| Formula | Symmetry | System | Functional | Remark | ΔHf [eV per atom] |
|---|---|---|---|---|---|
| ThCr2Si2-type SrCo2Si2 | No. 139 | - | mBEEF | doubtful: it includes the strain energy of another functional's geometry | -0.42 |
| Hf4Rh3Zn | No. 139 | - | HSE06 | doubtful: it includes the strain energy of another functional's geometry | -0.79 |
| Pb3SnSe4 | No. 123 | - | r2SCAN | - | -0.61 |
| HfSb3 | No. 63 | - | PET-OMat-S (machine-learned potential) | - | -0.23 |
| Sr2Pb4I11Br | No. 6 | - | PET-OMat-S (machine-learned potential) | doubtful: it includes the strain energy of another functional's geometry | -1.17 |
| BaSr2Pd | No. 63 | - | r2SCAN | - | -0.34 |
| Mg2LaPd | No. 63 | - | PET-MAD-S 1.6 (machine-learned potential) | - | -0.55 |
| Sc4PtNi3 | R-3m | - | MACE-MPA-0 (machine-learned potential) | - | -0.70 |
| InSnTe | No. 166 | 2D sheet, number of layers: 1 | rev-vdW-DF2 | - | -0.14 |
| Hf2Zr2VSe10 | No. 12 | 2D sheet, number of layers: 1 | PET-OMat-S (machine-learned potential) | doubtful: it includes the strain energy of another functional's geometry | -1.19 |
| LaGaAl3 | No. 107 | - | PBEsol | - | -0.43 |
| NaBaNb2O6 | No. 123 | - | HSE06 | - | -2.75 |
| ZrZn3 | No. 194 | - | r2SCAN | - | -0.32 |
| Ca2Pt2Ge | No. 43 | - | r2SCAN | - | -1.02 |
| Pt5Ag3 | Cmmm | - | LDA | doubtful: it includes the strain energy of another functional's geometry | 0.07 |
| La2BiTe | I41/amd | - | PBEsol | - | -1.35 |